First-principles data

trigonal ReLiRbBr₆ (P3̄1c) by r2SCAN+rVV10 => enthalpy of formation -1.05 eV/atom
cubic Zr₄GaS₈ (F4̄3m) by r²SCAN => Re(ε) at 633 nm 3.9, imaginary relative permittivity (2nk) at 633 nm 0.91
triclinic C₂₄H₄₂As₂Cl₂Pd (P1̄) by r2SCAN+rVV10 => energy above hull (E_hull) 130 meV atom⁻¹, crystal binding energy relative to isolated atoms 4.28 eV/atom, mass per unit volume 1.67 g/cm3
tetragonal Pt₄La₄Sr (I4/m) by r²SCAN => worst-axis ρ0λ 33.1 ×10⁻¹⁶ Ω m²
BaAcBiO4 (Imma) by r²SCAN => magnitude of CQ(Bi) 70.4 MHz, maximum bismuth nuclear quadrupole resonance (NQR) frequency 11.0 MHz, electric field gradient Vzz at Ac -53.2 ×10²¹ V/m², Ac quadrupolar asymmetry parameter ηQ 0.20
orthorhombic RhSr₂Si₃ (Fmmm) by r²SCAN => intraband plasma frequency 3.49 eV, square root of the mean-square Fermi velocity 4.82 ×10⁵ m/s, ρλ 22.1 ×10⁻¹⁶ Ω m², smallest principal plasma frequency 0.94 eV, highest plasma frequency ωp in any direction 4.24 eV, resistivity scaling figure of merit ρλ for the best axis 15.3 ×10⁻¹⁶ Ω m²
orthorhombic AgCo₂Y₆ (Immm) by r²SCAN => mean atomic volume 25.0 Å3/atom
orthorhombic SnLa₄P₂ (Cmcm) by r2SCAN+rVV10 => rigidity modulus 27.6 GPa, modulus of elasticity in tension 71.8 GPa, lateral contraction ratio ν 0.30, mass per unit volume 5.56 g/cm3, bulk modulus 59.4 GPa, elastic anisotropy index Aᵁ 0.68
tetragonal Zn₃Au₄AgBa₂ (P4̄m2) by r²SCAN => absorptive part of the interband relative permittivity at 3 eV 4.5, absorptive part of the interband relative permittivity at 5 eV 5.6
monoclinic K₂(H₆TeO₆)(NO₃)₂·2H₂O (P2₁/c) by r²SCAN => 3p-projected electron count per K site in the occupied bands 6.0, DOS-weighted average of E − E_VBM over occupied K 3p states -10.84 eV, 2p-projected electron count per N site in the occupied bands 1.8, DOS-weighted average of E − E_VBM over occupied N 2p states -7.53 eV, 1s-projected electron count per H site in the occupied bands 0.3, DOS-weighted average of E − E_VBM over occupied H 1s states -6.66 eV
orthorhombic Ga₃PdSr (Cmcm) by r²SCAN => stiffness coefficient c11 125 GPa, stiffness coefficient c12 52.1 GPa, stiffness coefficient c13 53.5 GPa, stiffness coefficient c22 133 GPa, stiffness coefficient c23 46.7 GPa, stiffness coefficient c33 114 GPa
triclinic Hf₃Lu₄O₁₂ (P1̄) by r²SCAN => enthalpy of formation -3.85 eV/atom
monoclinic NaRbCsBP₂ (C2/m) by r2SCAN+rVV10 => electron effective mass for density of states calculations 1.1 mₑ, conduction band effective density of states Nc at room temperature 2.8e+19 cm⁻³, CB1–CB2 separation 0.31 eV, effective mass of holes 2.6 mₑ, hole density-of-states effective mass 3.0 mₑ, effective density of states at the valence band edge at room temperature 1.3e+20 cm⁻³
BaRh2Sn2 (I4/mmm) by r²SCAN => electric field gradient Vzz at Ba -10.5 ×10²¹ V/m², Ba quadrupolar asymmetry parameter ηQ 0.00, magnitude of CQ(Ba) 60.1 MHz, maximum barium nuclear quadrupole resonance (NQR) frequency 30.0 MHz, electric field gradient Vzz at Rh -2.09 ×10²¹ V/m², Rh quadrupolar asymmetry parameter ηQ 0.00
monoclinic Hf₂CrBa₃O₉ (C2/m) by r2SCAN+U => electron effective mass m* 1.30 mₑ
Sc3Ir2In (P4/mmm) by r²SCAN => rigidity modulus 63.7 GPa, modulus of elasticity in tension 161 GPa, lateral contraction ratio ν 0.26, mass per unit volume 9.39 g/cm3, bulk modulus 110 GPa, elastic anisotropy index Aᵁ 0.42